{"compound": "Pb2SeTe", "space_group": "Pmc21", "system": "(110) surface, 6.3 Å film", "method": "DFT (PBEsol)", "mean distance to the nearest neighbour [Å]": 2.903, "distance between the film's outermost nuclei [Å]": 3.351, "shortest distance between two atoms [Å]": 2.785}
{"compound": "NbV₂Si₆", "space_group": "C222", "system": "(001)-oriented surface, 19.2 Å film", "method": "DFT (PBEsol)", "work function [eV]": 4.34}